First-principles data

N_O+F near the a-SiO2/a-InGaZnO4 interface (model 2), z = 3.5 Å into amorphous InGaZnO4, with z = 0 at interface 1 by HISS (remark: one site in one model; includes a wider rearrangement of the stack; an unsure charge correction; the same calculation in HSE06 missed its lab check) → thermodynamic transition level ε(+6/+4) relative to the valence band maximum of amorphous InGaZnO4 1.05 eV
hydroxylated hexagonal La2O3(0001) with a surface OH concentration of 10.0 × 10¹⁴ cm⁻², Al atom (in C2H6AlO; bonded to O and C, and to 2 O of the surface) of the adsorbed product of the step O-AlEt2* + H2O → O-AlEt(OH)* + C2H6 (earlier: AlEt3 monomer binds at O-H and loses Et as C2H6), θ = 0.83 nm⁻² by HSE06 ΔSCF on r2SCAN+rVV10 geometries (remark: not checked against measurements; one of several forms of this termination; the surface is metastable, as it has a lower form; the product may have lower forms; a little less sure, as it converged slowly) → aluminum 2p3/2 binding energy minus that of aluminum bonded to 3 carbon atoms in gaseous AlEt3 -1.99 eV
single F adatom on monolayer MoSe2 by rev-vdW-DF2 (remark: the same calculation in r2SCAN+rVV10 missed its lab check on barriers) → activation energy for adatom hopping along the easiest direction 0.185 eV
vapor-phase conversion of SnCl2 and SiH2I2 into SnClI and SiH2ClI by exchange of ligands by transition-state theory with Eckart tunneling on PW6B95-D3(BJ)//ωB97X-D3(BJ) (remark: not checked against measurements) → log10 k_HPL at 100 °C (k in cm³/molecule/s) -19.1, log10 k_HPL at 200 °C (k in cm³/molecule/s) -18.3, log10 k_HPL at 300 °C (k in cm³/molecule/s) -17.8, log10 k_HPL at 400 °C (k in cm³/molecule/s) -17.4
alpha-quartz silicon dioxide, complex formed by Zr substituting for Si and Ge substituting for Si, net magnetization 0 μB (q = 0), 1 μB (q = -1) by DD-r2SCAN (remark: the same atoms are lower as another defect; the pair isn't bound at some charges; such values missed their lab check) → ΔE_rel at q = 0, initial geometry q = -1 3.44 eV
SiH2I on Si-terminated tetragonal MoSi2(112) with 2.4 (CH3)3CN nm⁻² preadsorbed, in-plane cell area 1.65 nm² by r2SCAN+rVV10//rev-vdW-DF2 (remark: the same calculation in rev-vdW-DF2 missed its lab check on clean surfaces; the clean surface's cell may differ in width) → change in adsorption energy relative to the clean surface (positive = weaker binding) 0.27 eV
gaseous SiH3Cl, name: chlorosilane by binary-encounter-Bethe (BEB) theory on G0W0 levels//ωB97X-D3(BJ) (remark: not checked against measurements) → electron-impact total ionization cross section (TICS) at 100 eV 7.33 Å², electron-impact total ionization cross section (TICS) at 200 eV 5.51 Å², electron-impact total ionization cross section (TICS) at 500 eV 3.09 Å², electron-impact total ionization cross section (TICS) at 1000 eV 1.83 Å²
amorphous InZnO_x (In/Zn = 5/1), O atom (bonded to 3 In; 2.59 Å from the defect) at an O vacancy (charge +2; the missing O was bonded to 4 In; nearest metals In at 2.2 Å, In at 2.2 Å, In at 2.4 Å, In at 2.4 Å and In at 3.0 Å) by DFT (r2SCAN) (remark: not checked against measurements; a learned potential made the glass; without the cell's charged background, about 0.2 eV higher per unit of positive charge; with the core hole its sign may differ) → initial-state O 1s core-level binding energy shift relative to the O average in the defect-free film -0.41 eV, O 1s binding energy shift in the initial-state approximation, relative to the same atom without the defect 0.38 eV